DFT results

Y(NH3)Br3 (P-1) | HSE06 | computed energy gap 5.02 eV
Na4PbO4 (P-1) | r2SCAN | average partial charge on sodium by Bader partitioning 0.86 e | average partial charge on lead by Bader partitioning 1.79 e | average partial charge on oxygen by Bader partitioning -1.31 e
MoSrON2 (P2_1/c, no. 14) | r2SCAN shifted to the HSE06 gap | long-wavelength refractive index 2.81 | ε∞ 7.89 | 589 nm refractive index 3.14 | zero-frequency electronic birefringence Δn(0) 0.123 | Δn at 589 nm 0.125 | direct absorption onset at α = 1 μm⁻¹ 1.77 eV
ZnPt8Pd2 (C2/m, no. 12) | r2SCAN | mean atomic volume 15.0 Å³ per atom
Au8In3 (C2/m) | r2SCAN | interband part of Im ε(ω) at a photon energy of 3 eV 7.1 | interband part of Im ε(ω) at a photon energy of 5 eV 4.4
Na2CdGe2S6 (Cc) | r2SCAN | electron effective mass m* 0.69 m_0
Zn3PmP3 (P6_3/mmc, no. 194) | r2SCAN | mean atomic volume 19.9 Å³ per atom
PaNaCl14 (P1, no. 1) | r2SCAN+rVV10 | mean atomic volume 29.1 Å³ per atom
LaCoGe (P4/nmm) | r2SCAN | K0 62 GPa
ReRb2Br4F2 (C2/m, no. 12) | r2SCAN+rVV10 | Re spin moment magnitude (with SOC) 1.34 μ_B
PtGe3P2 (P1, no. 1) | r2SCAN shifted to the HSE06 gap | refractive index at 33° from [001] at a wavelength of 589 nm 4.32 | index of refraction at 22° to the a-axis for a wavelength of 589 nm 4.83 | n (λ = 589 nm, E at 20° to b) 5.27
La2RhS (Cmcm) | r2SCAN+rVV10 | mean atomic volume 24.7 Å³ per atom
LaRhPN (P4/nmm) | r2SCAN | electric field gradient Vzz at La -10.6 ×10²¹ V/m² | asymmetry parameter of the electric field gradient at La 0.00 | La NQCC (absolute value) 52.8 MHz | highest-frequency La NQR line 11.3 MHz | electric field gradient Vzz at Rh -6.35 ×10²¹ V/m² | asymmetry parameter of the electric field gradient at Rh 0.00
PtTi3O (Cmcm, no. 63) | r2SCAN | net magnetization 0.00 Bohr magnetons per atom
Ru5Y2GeSi2 (P4/mbm, no. 127) | r2SCAN | real part of the dielectric function at 633 nm 9.6 | imaginary part of the relative permittivity at 633 nm 16
C6H8Li2O4 (P-1) | r2SCAN+rVV10 | hydrogen 1s occupation number per atom 0.7 | occupied H 1s band centre relative to the VBM -4.53 eV | carbon 2p occupation number per atom 2.6 | occupied C 2p band centre relative to the VBM -4.20 eV | oxygen 2p occupation number per atom 4.8 | occupied O 2p band centre relative to the VBM -2.60 eV